Calculated properties

At the r²SCAN+rVV10 level, the (010) ordered Hg0.5Cd0.5O surface (space group No. 12) shows a γ_surf of 1.0 J/m^2.
At the r2SCAN level, MoSi2-type FeAl2 (space group I4/mmm) shows a density ρ of 4.81 g/cm^3, a crystal binding energy relative to isolated atoms of 4.21 eV/atom and a total DOS at the Fermi energy of 0.01 per eV per atom.
At the VASP (PBEsol with hybrid band edges) level, WSe2 (dopant: Nb, doping density: 10^20.6/cm³, growth: 1100 °C at anion share 0.76) (remark: in holes, at the solubility limit) shows a log₁₀ of the upper limit on doping in cm⁻³ of 20.83.
According to r2SCAN, Ba2Ni2Ga3Ge (space group Cm) has an E_f of -0.5 eV/atom.
At the r²SCAN+rVV10 level, Ba3Al2Ge2 (space group No. 71) shows an atomic volume of 32 Å³/atom.
According to r²SCAN+rVV10, Ca25Mg2O27 (space group R-3m) has an atomic volume of 13 Å³/atom.
According to r²SCAN+rVV10, marcasite-type NiSe2 (space group No. 58) has a net spin moment of 0.0 Bohr magnetons per atom.
According to r2SCAN, Ba2Rh3In (space group No. 194) has an atomic volume of 22 Å³/atom.
At the HSE06 level, SbO(AsO4) (space group No. 15) shows a calculated electronic band gap of 4.0 eV.
According to our DFT code (r²SCAN), gallium-doped GeO2 with a dopant concentration of 10^19.3 cm⁻³, grown at 1300 °C with anion share 1 and a hydrogen partial pressure of 10^0 bar (remark: hydrogen from H2 or its compound with the anion, whichever gives it the lower chemical potential) has an acceptor ionization energy of 0.112 eV.
According to r²SCAN+rVV10, Sr3SnSe4 (space group No. 214) has an atomic volume of 30 Å³/atom.
According to HSE06, chalcopyrite BeCN2 has a calculated direct band gap of 5.17 eV.
According to r2SCAN, ZnIr2Se4 (space group No. 227) has a density ρ of 8.79 g/cm^3, an energy above the lowest-energy combination of other phases of 25 meV per atom and a crystal binding energy relative to isolated atoms of 4.18 eV/atom.
According to PBE, KY2Ga6 (space group No. 191) has an E_f of -0.5 eV/atom.
According to RPBE, the (111) Rh3Ga3Ge4 surface (space group No. 229) (remark: on (111), nearest to Rh) has an E_ads(dissociated CH4, adjacent fragments, RPBE) of 1.32 eV.
According to r²SCAN+rVV10, Na2Sc4Pd5 (space group No. 139) has a density ρ of 5.84 g/cm^3, an energy above the lowest-energy combination of other phases of 46 meV per atom, a crystal binding energy relative to isolated atoms of 4.46 eV/atom and a total DOS at the Fermi energy of 0.50 per eV per atom.